Simulation summary

PBEsol predicts that arsenic at the sulfur position in Ag2 Ba1 S2 [C2/m] (under -3% of biaxial strain in the (10-10) plane, 25% As) has a lattice constant a of 7.801 Å, a lattice constant b of 4.185 Å, a lattice constant c of 6.935 Å, a mean distance from the doped site to its 4 nearest neighbours of 2.584 Å and a change in volume per atom of 1.731 %.

r2SCAN+D3(BJ) predicts that a neutral sulfur vacancy (site 4 of 4) in Mo3 Re1 S8 [Imm2] (24-atom cell, from the pure elements) (remark: doubtful: it includes the strain energy of another functional's geometry) has a formation energy of 1.87 eV.